[transition-state theory on ωB97M-V//r²SCAN+rVV10] OH-terminated amorphous HfO2 (6.7 OH nm⁻²), reaction O-H* + HfCl4 → O-HfCl3* + HCl at a full inhibitor layer of butyltrihydroxysilane (bound by Si(nBu)(OH)3 + OH* → SiC4H11O3* + H2O; 4.2 per nm²), less one molecule per cell,, in-plane cell area 1.19 nm², pressure of the gas 10 Pa (remark: not checked against measurements; from a constrained structure, not a true saddle; one patch of a glass that a learned potential made; the reference layer relaxed to a lower form; with estimated vibrations): Arrhenius activation energy of the reaction from the adsorbed state at 250 °C = 0.96 eV, log10(k/s⁻¹) from the adsorbed state at 250 °C = 3.0, log10 of the reaction probability at 250 °C = 0.0